When the (100) surface of La4Ag3Sn in I4/mmm (5.4 Å film) is calculated with HSE06, the calculated E_g is 0.00 eV. We ran HSE06 on Cs2KCr3Te6 in C2/m and found that its calculated E_g is 0.74 eV. When a (110)-oriented film of Zr2MnRh (around 11 Å in thickness) is calculated with PBEsol, the calculated E_g is 0.00 eV. We ran WC on Ta5W in P4/mmm and found that its calculated E_g is 0.00 eV. When Ag4SiGeTe6 in Cm is calculated with PBEsol, the calculated E_g is 0.00 eV. We ran HSE06 on the BaTiO3 (001) surface in C2/m (thickness t = 12.1 Å) and found that its calculated E_g is 5.09 eV. Measurements on bulk BaTiO3 (perovskite, P4mm) find a band gap of 3.3 eV (approximate). When the Ta5Sn (010) surface in Cmmm (thickness t = 6.8 Å) is calculated with PBEsol, the calculated E_g is 0.00 eV. When the TiGeO4 (100) surface in C2/m (thickness t = 14.0 Å) is calculated with HSE06, the calculated E_g is 3.65 eV. We ran r²SCAN+SOC on the (100) surface of Ag4Al3 in Immm (6.1 Å film) and found that its calculated E_g is 0.00 eV. When Rh in R-3m is calculated with rVV10, the calculated E_g is 0.00 eV. In experiments on Rh (Fm-3m), the band gap is 0 eV (a metal, no gap). When the Pd4Cu3Al2 (11-20) surface in P-3m1 (thickness t = 8.4 Å) is calculated with HSE06, the calculated E_g is 0.00 eV. We ran HSE06 on Au6CuAl2 in Fmmm and found that its calculated E_g is 0.00 eV. We ran HSE06 on GaGeSb in R-3m and found that its calculated E_g is 0.00 eV. We ran HSE06 on Cs2CaMgBi2 in P-4m2 and found that its calculated E_g is 1.15 eV. We ran HSE06+D3(BJ) on Ta3Te2 in I4/mmm and found that its calculated E_g is 0.00 eV. We ran r2SCAN on Ti4VGe3 in I4/mcm and found that its calculated E_g is 0.00 eV.